Calculated properties

the gas-phase ligand exchange Ta(CH3)3Cl2 + GeH4 → TaH(CH3)3Cl + GeH3Cl by ωB97M-V//ωB97X-D3(BJ) (remark: not checked against measurements) -> H(TS) − H(separated reactants) at 298 K on the singlet (S = 0) surface 130.0 kJ mol⁻¹
surface-hydroxylated m-ZrO2(-111) (4.5 OH_br/nm²), C atom (in C16H41HfN4; bonded to 3 H and C; one of 8 alike) of reacted Hf(NEt2)4 (turned into C16H41HfN4 (with H from the slab, on O)), surface concentration Γ = 0.56 nm⁻² by r²SCAN+rVV10 (remark: other products may be lower) -> bond distance R(C–H) 1.09 Å, d_C-C 1.53 Å, z − z(top heavy atom of the adsorbate-free surface) 6.3 Å
(0001) face of ruthenium with 25% of its hcp hollows filled by oxygen in a 2×2 superstructure, C atom (in a molecule with no bond to the surface; bonded to 3 H and Si; C-Si 1.87 Å) of intact adsorbed SiMe3(OEt), surface concentration Γ = 0.99 nm⁻² by PBEsol ΔSCF on r²SCAN+rVV10 geometries (remark: its lab check passed, but had no case like this) -> BE(C 1s) relative to the Fermi edge with single-line experimental calibration 283.73 eV
short-circuited TiN(111)/wz-Al0.67Sc0.33N(0001)/TiN(111) heterostructure with each electrode terminated by its Ti plane, 8 cation planes thick, ordered alloy with zigzag chains of the rarer cation, rock-salt TiN strained to fit the film, single domain, with Al in place of the metal of the electrode's first plane at its top interface by r²SCAN+rVV10 (remark: not checked against measurements; the electrode is strained by up to 5.6%; an interface reacted; such voltages were far off in lab checks, mostly with the wrong sign) -> internal bias voltage at zero displacement field (top minus bottom electron barrier height) -0.08 V
bare InP(110) surface, O atom (in OH; bonded to H, and to In of the surface) of the adsorbed product of the step H2O → OH* + H* (H2O dissociates at a bond to H), surface concentration Γ = 0.68 nm⁻² by r²SCAN+rVV10 (remark: the product may have lower forms) -> bond distance R(O–H) 0.96 Å, adsorbate–substrate bond distance d(O–In) 2.01 Å, z − z(top heavy atom of the adsorbate-free surface) 1.5 Å
amorphous Si52N56H16 (a model of Si-rich SiN:H at 13 at.% H concentration), reaction Si-H + HBr → Si-Br + H2 of one molecule with one Si-H bond, cleavage of one typical 1.49 Å bond between the attacked Si (bonded to 2 H, 2 N) and H (bonded to 1 Si) by r²SCAN on r²SCAN+rVV10 geometries (remark: the same calculation in r2SCAN+rVV10 missed its lab check on reaction energies; the glass is a bond-switching model) -> net reaction energy (zero at infinitely separated molecule and glass, byproduct evolved as free gas, exothermic negative) -0.19 eV
beta-Ga2O3, S atom occupying an O lattice site (SO), charge +1, spin 1/2, on the O site with 3 Ga at a mean 1.91 Å, about C1 symmetry, nucleus: Ga with 5 O at 1.92 to 2.12 Å and 1 S at 2.32 Å, 2.32 Å from the atom with the most spin by r²SCAN on HSE06 geometries (remark: this charge is never the stable one; the sign means little, as η is near 1) -> nuclear quadrupole coupling constant (NQCC) of gallium-69 8.96 MHz
O3* decomposition to O2* and O* on the (111) face of iridium carrying 1.9 acetylacetonate groups per square nanometer, 1.61 nm² cell, acac: acetylacetonate by optB88-vdW//rev-vdW-DF2 (remark: not checked against measurements; an adsorbed state may be short-lived; it may split as it lands) -> reaction energy for separately adsorbed reactants and products -2.31 eV
free-standing wurtzite (P6_3mc) GaN(0001) slab with 6 cation layers, 2×2 in-plane cell, positive termination decorated with F⁻ and negative termination with H⁺, 2 of each per 35 Å² by r²SCAN+rVV10 (remark: not checked against measurements) -> separation of cation layers 1 and 2 (layer 1 at the face with positive polarization charge) 2.585 Å, separation of cation layers 2 and 3 (layer 1 at the face with positive polarization charge) 2.581 Å, separation of cation layers 3 and 4 (layer 1 at the face with positive polarization charge) 2.579 Å, separation of cation layers 4 and 5 (layer 1 at the face with positive polarization charge) 2.578 Å, separation of cation layers 5 and 6 (layer 1 at the face with positive polarization charge) 2.581 Å
aqueous cleavage of the Si-Si bond of SiH(OSiH3)(SiH3)-SiH3 (a cluster model of silicon's native oxide) by HF2⁻ with NH4⁺, microsolvated by 3 additional H2O, c(preassociated etchant) = 1 mol/L, associative path by r²SCAN-D4/SMD//B3LYP-D4 (remark: this method missed its lab check) -> Gibbs free energy of the product complex relative to the separated reactants at 25 °C -84.6 kJ mol⁻¹
baddeleyite-type HfO2, As atom occupying an O lattice site (AsO), threefold-coordinated O site, charge state +1, As relaxed off-site into an interstitial–vacancy-like configuration, free-carrier scattering neglected, directionally averaged by PBEsol (partly with r²SCAN force constants) + T-matrix and Boltzmann transport (remark: the same calculation in r2SCAN missed its lab check on dopants that give free carriers; the defect's scattering is probably a little low; the host's anharmonic force constants fit less well than usual) -> κL at 300 K with 1 × 10¹⁷ defects/cm³ 13.1 W m⁻¹ K⁻¹, κL at 300 K with 1 × 10¹⁸ defects/cm³ 13.0 W m⁻¹ K⁻¹, κL at 300 K with 1 × 10¹⁹ defects/cm³ 12.3 W m⁻¹ K⁻¹, lattice thermal conductivity at 300 K for a defect concentration of 1 × 10²⁰ cm⁻³ 9.02 W m⁻¹ K⁻¹, phonon thermal conductivity at 300 K and a defect density of 1 × 10²¹ cm⁻³ 4.18 W m⁻¹ K⁻¹
amorphous In-Ga-Zn oxide (In:Ga:Zn = 2:1:3), O atom (bonded to 3 In and 1 Zn at 2.04 to 2.32 Å), defect-free, quenched sample 7 by r²SCAN with semicore states (remark: such values missed their lab check; a learned potential made the glass) -> ¹⁷O NMR quadrupolar coupling parameter C_Q 3.62 MHz
Al3Nb (I4/mmm), D0₂₂, (110)[1-11] shear, other stress components relaxed by r2SCAN meta-GGA -> strain along the plane normal under 21% shear 0.3 %, strain along the plane normal under 23.3% shear 0.3 %, strain along the plane normal under 24.5% shear 0.2 %, strain along the plane normal under 26.2% shear 0.0 %, strain along the plane normal under 28% shear -0.4 %
clean GaAs(111)A-2×2, reaction H2S(g) → SH* + H* (dissociative adsorption; SH goes to the Ga atom and H to the As atom) at two bonded surface atoms (bare Ga and bare As), 1.66 nm² cell by HSE06-D3(BJ)//r²SCAN+rVV10 (remark: not checked against measurements) -> ΔE_ads before reaction (negative if bound) -0.50 eV, energy of reaction, from isolated reactants to product -0.73 eV
In-Zn-O in the amorphous phase (In:Zn at. ratio 5:1), O atom (bonded to 4 In; 3.55 Å from the defect) (the lower in shift of 2 such) at interstitial H (charge -1; as H on metal; nearest metals In at 1.8 Å, Zn at 1.9 Å, In at 2.8 Å, Zn at 2.9 Å and In at 2.9 Å) by r2SCAN meta-GGA (remark: not checked against measurements; a learned potential made the glass; usually not the lowest form at this charge; without the cell's charged background, about 0.2 eV higher per unit of positive charge; with the core hole its sign may differ) -> initial-state O 1s binding energy relative to the average for oxygen in the defect-free film -0.09 eV, ΔEB(O 1s, initial state) with respect to the same site in the defect-free cell 0.01 eV
bare WC(0001), ending in W, ordered monolayer of the phosphonic acid C8H19O3P (R-PO(OH)2 → RPO3H* + ½ H2, R = octyl), 3.42 molecules per nm², 1 per cell by rev-vdW-DF2 (remark: this kind of calculation missed its lab check; such tilts were far too large) -> θ_tilt of the chains (vs surface normal) 53 degrees
Ta2AlC (P63/mmc), Cl migration by the interstitial mechanism, in the fastest direction, within the (001) plane by PBEsol + harmonic transition-state theory on rescaled r²SCAN geometries and vibrations (remark: not checked against measurements) -> log10 of the diffusion coefficient in m²/s at 100 °C -35.1, log10 of the diffusion coefficient in m²/s at 400 °C -22.1, log10 of the diffusion coefficient in m²/s at 800 °C -16.0, effective activation energy of diffusivity, −kB d(ln D)/d(1/T), at 400 °C 2.17 eV, log10 D0 (D0 in m²/s, T = 400 °C) -5.9
ZnInGaO4 (R3m), Mn on In's site, ordered model, charge +1, 3 unpaired electrons, no free-carrier scattering, 1e20 defects/cm³, averaged over directions by PBEsol (partly with r²SCAN force constants) + T-matrix and Boltzmann transport (remark: the same calculation in r2SCAN missed its lab check on dopants that give free carriers; the defect's scattering is probably a little low; leaves out scattering by the defect's spin or reorientation; the change in the bonds probably reaches beyond the atoms calculated; the real, disordered material conducts heat much less well) -> phonon thermal conductivity at 200 K 33.7 W m⁻¹ K⁻¹, phonon thermal conductivity at 400 K 14.6 W m⁻¹ K⁻¹, phonon thermal conductivity at 600 K 9.43 W m⁻¹ K⁻¹
gaseous PdOBr, name: bromooxopalladium by G0W0@ωB97X-D3(BJ)//ωB97X-D3(BJ) (remark: not checked against measurements) -> ionization energy of occupied level 7, counted from the highest, degenerate levels grouped 12.8 eV, ionization energy of occupied level 8, counted from the highest, degenerate levels grouped 13.3 eV, ionization energy of occupied level 9, counted from the highest, degenerate levels grouped 13.5 eV, ionization energy of occupied level 10, counted from the highest, degenerate levels grouped 14.8 eV, ionization energy of occupied level 11, counted from the highest, degenerate levels grouped 16.0 eV, ionization energy of occupied level 12, counted from the highest, degenerate levels grouped 16.7 eV
bare Al(111) surface, ordered monolayer of the carboxylic acid C12H24O2 (R-COOH → RCOO* + ½ H2, R = undecyl), packing density 3.63 molecules/nm², 1 per supercell by r²SCAN+rVV10 on rev-vdW-DF2 geometries (remark: this kind of calculation missed its lab check; such changes were mostly too negative; a thicker slab binds a little more weakly) -> work function change upon coating -1.50 eV
BiSbTe3 (P2/m), Sn on Te's site, an ordered alloy, on the 2n site with 1 Sb + 2 Bi neighbours at a mean 3.04 Å by DD-RSH-CAM (remark: a charge may not be stable; a further charge may be stable; this method missed its lab check) -> max. stable charge state q 2 e
Ga-N bond breaking by OH⁻(aq) in GaN modeled as a Ga(OH)F(H2O)-NHGa(OH)2(H2O) cluster, hydrolysis reaction, 3 additional explicit waters, etchant concentration 1 mol/L by ωB97M-V/SMD//B3LYP-D4 (remark: this method missed its lab check; includes the metal's uptake of water; the metal may hold too few waters; forms with a further bridge, which can be much lower, were left out) -> ΔEel(separated reactants → reactant complex) -145.1 kJ mol⁻¹, Eel(TS) − ΣE_el(isolated reactants) for Ga–N cleavage -84.7 kJ mol⁻¹, electronic energy of the post-reactive complex measured from the reactants at infinite separation -150.6 kJ mol⁻¹
antiparallel bilayer of CdI2-type ZnBr2 on ZrSe2 with its upper layer shifted 1/6 of the cell's long diagonal from AbC CbA stacking, lateral sites named A, B, C from below, anions in upper case, cations in lower case, layers strained to a common in-plane lattice, AbC AcB at 1/3 by r²SCAN+rVV10 (remark: not checked against measurements) -> total energy relative to the AbC AcB stacking 41.45 meV per unit cell, vertical distance between the nearest atomic planes of adjacent layers 3.542 Å, electrostatic potential of the top vacuum region relative to the bottom one 113.2 mV
Sr_Pb substitutional defect at the 180° DW on (110) in tetragonal PbTiO3, a and b fixed to the SrTiO3 lattice, q = 0, defect site (0, 0, 0) in the paraelectric reference cell, 91 Å² of wall per defect by HSE06 on r²SCAN+rVV10 geometries (remark: not checked against measurements) -> trapping energy of the defect at the domain wall, positive if attractive 0.102 eV, magnitude of the energy change of the defect from one domain to the other 0.000 eV